[HSE06] Au5SiSb (P4/mmm), neutral Si_i, periodic cell with 28 atoms: D(E) averaged from about 0.4 eV below to about 0.4 eV above EF = 0.240 states/eV per atom
[HSE06] ScPdGa4 (P2_1/m), Si_Ga (5-fold site), substitution level 1/16: D(E) averaged from about 0.4 eV below to about 0.4 eV above EF = 0.235 states/eV per atom
[PBEsol] U2Cu4As5 (I4/mmm): D(E) averaged from about 0.4 eV below to about 0.4 eV above EF = 1.080 states/eV per atom, spin polarisation in the vicinity of the Fermi level = 63.65 %, maximum local spin moment = 1.602 Bohr magnetons
[r2SCAN+D3(BJ)] 4H-NbSe2 (P-6m2), Sb substituting for Se (site 4 of 4), 1 in 24: D(E) averaged from about 0.4 eV below to about 0.4 eV above EF = 0.740 states/eV per atom
[HSE06] Ta5NbW6 (Immm), neutral Vac_W (next to 1 Nb and 7 Ta), periodic cell with 24 atoms: D(E) averaged from about 0.4 eV below to about 0.4 eV above EF = 0.746 states/eV per atom
[HSE06] TiRu3P2 (Pmc2_1), neutral Ru_P (next to 8 Ru and 1 Ti), periodic cell with 24 atoms: D(E) averaged from about 0.4 eV below to about 0.4 eV above EF = 0.286 states/eV per atom
[r2SCAN] LiRuO3 (C2/m), neutral Vac_O (site 1 of 2), periodic cell with 30 atoms: D(E) averaged from about 0.4 eV below to about 0.4 eV above EF = 0.497 states/eV per atom
[r2SCAN] Ag3Cu3Sn2 (P4mm), Al substituting for Sn (next to 4 Ag and 8 Cu), 1 in 8: D(E) averaged from about 0.4 eV below to about 0.4 eV above EF = 0.256 states/eV per atom